| crystal | space group | system | functional | remark | result | measured |
|---|---|---|---|---|---|---|
| SiSn | No. 186 | - | GFN1-xTB (tight binding) | - | cell volume per atom 28 A^3/atom | - |
| Nb2Se | No. 129 | - | HSE12+SOC | - | calculated electronic band gap 0.0 eV | - |
| BaMgAsBr | P4/nmm | -1% biaxial strain in the (110) plane | PBEsol | without LO-TO splitting | top zone-centre optical mode 270 1/cm | - |
| Al2AsBP2 | No. 156 | -1.5% biaxial strain in the (10-10) plane, other dimensions held | r²SCAN | - | mean nearest-neighbor separation 2.166 Å; d_min(P–first shell) 1.952 Å; distance from P to its farthest first-shell neighbor 2.323 Å | - |
| Co5Fe4 | No. 139 | - | MACE-MPA-0 (machine-learned potential) | without LO-TO splitting | top zone-centre optical mode 220 1/cm | - |
| PbSSeSn | No. 11 | - | PBEsol | - | calculated electronic band gap 0.0 eV | - |
| Bi2O4Sr | No. 12 | -1.5% biaxial strain in the (100) plane | PBE0+SOC | - | calculated electronic band gap 4.3 eV | - |
| cubic SZn | - | -2% uniaxial strain along [001] | PBEsol+U+D3(BJ)-ATM | - | low-frequency dielectric constant 8 | unstrained SZn (cubic, F-43m): static permittivity = 8.32 |